DFT results

GW (G₀W₀@r2SCAN) run on Mg4CdHgS6 (P1) finished: theoretical lowest direct bandgap = 3.622 eV
PBEsol+U+D3(BJ) run on ULi4Na2O6 (P-3m1, No. 164) finished: theoretical lowest direct bandgap = 3.220 eV